DFT results

Compound; Space group; Functional; Result
Ga₂Zn₂Au₇; Imm2; r2SCAN meta-GGA; "Ga 4p electron count per atom (filled states) 2.6; Ga 4p-band center vs. EF (occupied states) -4.29 eV"
TmBaCsCl₆; P3̄1c; r²SCAN+rVV10; volume per atom 36.9 Å³ per atom
MgZnTe2; R3m; r²SCAN+rVV10; "absolute value of eQV_zz/h at the zinc nucleus 0.959 MHz; Zn NQR frequency ν_NQR (highest line) 0.288 MHz"
AlRhV₆; Pm3̄; r2SCAN meta-GGA; "partial DOS of V 3d states at EF per eV and V atom 1.03; partial DOS of Rh 4d states at EF per eV and Rh atom 0.23; partial DOS of Al 3p states at EF per eV and Al atom 0.12"
PaTlCsCl₆; P3̄1c; r²SCAN+rVV10; "shortest Pa–Cl bond length 2.65 angstrom; shortest Tl–Cl bond length 3.20 angstrom; shortest Cs–Cl bond length 3.51 angstrom"
NbSeBr₃; P2/c; HSE06 hybrid DFT; theoretical bandgap 1.69 eV
C₆H₉KO₈; P2₁; r²SCAN+rVV10; second-order elastic constant C46 2.1 GPa
MnTiZr; Imma; r2SCAN meta-GGA; net spin moment 0.33 μB/atom
PdK₂H₆; Fm3̄m; r2SCAN meta-GGA; formation energy per atom -0.29 eV atom⁻¹
Ba5AcS6; C2/m; r²SCAN+rVV10; "Ba 5p electron count per atom (filled states) 6.0; Ba 5p-band center vs. EF (occupied states) -14.31 eV; Ac 6d electron count per atom (filled states) 2.0; Ac 5f electron count per atom (filled states) 0.4; Ac 5f-band center vs. EF (occupied states) -3.64 eV; S 3p electron count per atom (filled states) 5.3"
CuHf₃O; Cmcm; r2SCAN meta-GGA; bulk modulus 170 GPa
Mn₃MgCu₂O₈; P4₃32; r²SCAN+SOC; "mL(Cu) with spins along the a direction 0.018 Bohr magnetons; mL(Mn) with spins along the a direction -0.014 Bohr magnetons"
La15Rh5Cd2; R3m; r2SCAN meta-GGA; "average Bader charge of La 0.79 e; average Bader charge of Rh -1.92 e; average Bader charge of Cd -1.14 e"
YSrSi₃; Cmcm; r2SCAN meta-GGA; "ε″ (interband, 3 eV) 13; ε″ (interband, 5 eV) 8.1"
Y2MgZrN; P4/mmm; r2SCAN meta-GGA; "partial DOS of Y 4d states at EF per eV and Y atom 0.75; partial DOS of Zr 4d states at EF per eV and Zr atom 1.10; partial DOS of N 2p states at EF per eV and N atom 0.046"
Sc6Pt5Ga; P2/m; r2SCAN meta-GGA; "ε″ (interband, 3 eV) 5.3; ε″ (interband, 5 eV) 16"